First-principles data

Calculations on Ti on Si's site next to a vacancy of Si in 4H-SiC (P63mc) (in its lowest form at each charge) with DD-r2SCAN (remark: not checked against measurements) yield a lowest principal elastic dipole moment at charge -2 and E_F = E_v (positive sign: defect expands the lattice) of 7.7 eV, a median eigenvalue of P_ij for q = -2 and E_F = E_v (positive = lattice expansion) of 12.6 eV and a largest principal elastic dipole component, q = -2, Fermi level referenced to and set at the VBM (positive sign for lattice dilation) of 15.3 eV.
With LDA on r2SCAN+rVV10 geometries, we obtain for a shorted capacitor of polar (Pca21) Hf0.5Zr0.5O2 (001) on Ti-ended TiN(111) and under Ta(110) (8 cation planes thick, ordered alloy, rock-salt TiN and bcc Ta strained to fit the film, abrupt single-domain model, polarization counted from cubic fluorite) (remark: not checked against measurements; such voltages were far off in lab checks, mostly with the wrong sign) a built-in bias V_bi (TE minus BE electron barrier, D = 0) of 0.58 V.
Calculations on an O atom (neighbours Zn at 1.93 Å (which has 4 O), Zn at 1.95 Å (4 O), Zn at 2.00 Å (4 O), In at 2.22 Å (5 O)) in amorphous In-Ga-Zn oxide (In:Ga:Zn = 2:1:3) (defect-free, quenched sample 5, 1 eV broadening, energy scale calibrated to ZnO's measured peak) with r2SCAN with a full core hole (remark: such values missed their lab check; a learned potential made the glass) yield an O K-edge absorption onset at a cross section of 0.25 Mb of 531.91 eV, an O K-edge XAS intensity-weighted average energy (IWAE, 528–548 eV) of 538.61 eV, an O K-edge XANES peak energy (peak 1 of 3) of 534.6 eV, a hν at the 2nd of 3 O K-edge absorption maxima of 537.4 eV and an O K-edge absorption peak energy (3rd of 3 peaks) of 541.7 eV.
With r2SCAN on HSE06 geometries, we obtain for Si on Hf's site next to W on Hf's site in HfZrO4 (Pc) (polar orthorhombic phase, Hf and Zr in alternate (001) planes, charge 0, spin 1, about C1 symmetry, nucleus: O with 1 W at 1.97 Å and 2 Zr at 2.01 to 2.11 Å, 1.97 Å from the atom with the most spin) a quadrupolar coupling constant χ of oxygen-17 of -2.40 MHz and a spin density integrated over the atom's Voronoi cell of 0.071 electrons.
Calculations on Cl on O's site in amorphous In-Ga-Zn oxide (In:Ga:Zn = 1:4:1) (at an O site originally bonded to Ga at 1.82 Å, Zn at 1.96 Å, In at 2.08 Å) with HISS (remark: a learned potential made the glass; not checked against measurements; one site in one model) yield a Fermi level, counted upwards from the conduction band minimum, at which the ion takes two electrons and parts into a neutral O vacancy and a distant ion (charge +1) of -0.14 eV.
With rev-vdW-DF2, we obtain for the reaction Mo(PhEt)2* + O* → Mo(PhEt)* + cyclo[C(CH2CH3)CHCH(O)CHCHCH]* on Mo(111) (PhEt: ethylbenzene) (remark: this method puts whole depositions too far uphill; an adsorbate's ring lies on the surface, and has nearly left its metal) a reaction energy E_rxn, non-interacting separate adsorbates of -1.99 eV.
With r2SCAN+rVV10, we obtain for the etch step SF4(g) → 2 F (each on 1 In) + SF2 (on 1 As) (SF4 breaking its S-F bond) on bare InAs(110) (1.57 nm² cell) (remark: not checked against measurements; the saddle may be that of another motion) an energy barrier from the start of the reaction path of 0.09 eV, a transition-state energy relative to the separated reactants of -0.68 eV and an activation energy of the reverse reaction of 0.75 eV.
With r2SCAN with half a core hole, we obtain for an O atom (neighbours Ga at 1.89 Å (which has 5 O), Zn at 2.07 Å (5 O), Zn at 2.09 Å (4 O), In at 2.14 Å (5 O)) in amorphous oxide with a metal composition of In:Ga:Zn = 2:1:1 (defect-free, quenched sample 6, 1 eV broadening, energy scale calibrated to ZnO's measured peak) (remark: not checked against measurements; a learned potential made the glass) an O K-edge XANES peak height (absolute cross section, peak 1 of 2) of 1.16 Mb and an O K-edge absorption cross section at the 2nd of 2 peaks of 1.09 Mb.
With GGA-PBEsol, we obtain for wurtzite ZnO doped with 25% Be on the cation sites ((0001) film at -3% biaxial strain, one quasi-random Zn36Be12O48 cell, uniform polarization reversal through the layered hexagonal structure) (remark: not checked against measurements) a polarization switching barrier of 289.5 meV per formula unit, a relative energy of the reversed state (initial state = 0, dopants not redistributed) of -3.4 meV per formula unit and a spontaneous polarisation along c, taken as half the switched charge of 104.4 μC cm⁻².
With r2SCAN meta-GGA, we obtain for a Zr(Ga)-Be(Ga) pair in monoclinic Ga2O3 (charge 0, at a 4-fold site of Ga and a 6-fold site of Ga, C1 symmetry, atom: the defect's Be, with 4 O as neighbours) a largest eigenvalue of the on-site force-constant matrix (all other atoms held fixed) of 15.7 eV/Å², an on-site IFC (intermediate axis, other atoms fixed) of 10.8 eV/Å² and a lowest eigenvalue of the single-atom Hessian (all other atoms frozen) of 8.45 eV/Å².
With transition-state theory on RPBE//r2SCAN+rVV10, we obtain for the etch step *AlF + HF(g) → *AlF-F + H (on 1 O) (HF splitting its H-F bond; once the site has reacted with 1 HF) on bare amorphous Al2O3 (at a site with one Al that starts bonded to F at 1.66, O at 1.71, O at 1.79 and O at 1.83 Å, 1.11 nm² cell) (remark: not checked against measurements; one patch of a glass that a learned potential made) a log10(k/s⁻¹) for barrier crossing from the adsorbed state at 25 °C of 9.3, a log10(k/s⁻¹) for barrier crossing from the adsorbed state at 250 °C of 10.8 and a log10(k/s⁻¹) for barrier crossing from the adsorbed state at 600 °C of 11.6.
Calculations on the polar Pca2₁ phase of Hf0.75Zr0.25O2 with 3.12 cat.% Ge (stress-free, one quasi-random Hf23Zr8GeO64 cell) with r2SCAN+rVV10 yield an ε_r^S (static, mean) of 22.3, an ε_aa(0) at fixed strain, a being the long axis of 19.2, a static dielectric constant along b at fixed strain of 24.3 and a static dielectric constant parallel to the polarization axis c at constant strain of 23.3.
Calculations on a surface Zn atom (bonded to 3 O, and to O of the adsorbate; level with the adsorbate-free surface's top heavy atom) beside intact adsorbed MoO2Cl2 on clean wurtzite ZnO(10-10) (coverage 0.75 per nm²) with PBEsol ΔSCF on r2SCAN+rVV10 geometries (remark: its lab check passed, but had no case like this; partly dissociated, with a bond stretched by over 18%; its calibration, in a metal, may not carry over; at best metastable, as a reacted form is lower) yield an E_B(Zn 2p3/2) (adsorbate-free surface E_vac = 0, calibrated to one experimental line) of 1026.25 eV.
With HSE06 hybrid DFT, we obtain for a Li(i)-Au(Si) pair in diamond cubic Si (charge 0, spin 1, about C3v symmetry, nucleus: Si with 4 Si at 2.36 Å, 5.95 Å from the atom with the most spin, mean of 6 alike) (remark: the ground state is unsure; the isotropic part lacks core polarization) a ²⁹Si isotropic hyperfine coupling constant of -10.9 MHz and an A_dip(²⁹Si) (A∥ = A_iso + 2A_dip) of -2.21 MHz.
Calculations on the point defect Zn(N) in trigonal Nb2N (#162) (the lowest of the inequivalent sites) with r2SCAN meta-GGA (remark: not checked against measurements) yield a solution energy of Zn relative to bulk Zn and N2 of 6.30 eV.
With rev-vdW-DF2, we obtain for the band of the O-H stretch of OH bonded to Hf (the 3rd highest in wavenumber of 3 such; one mode per cell) at the reacting site before the step Hf-O-H* + AlMe3 → Hf-O-AlMe2* + CH4 (earlier: HfCl4 binds at O-H and loses Cl as HCl, then H2O replaces the grafted group's Cl with OH, releasing HCl (three times)) on α-cristobalite SiO2(101) slab bearing 4.9 single silanols (≡Si-OH) per square nanometer of surface (1.6 nm² cell) (remark: such values missed their lab check in r2SCAN+rVV10) a harmonic frequency of 3683 cm-1.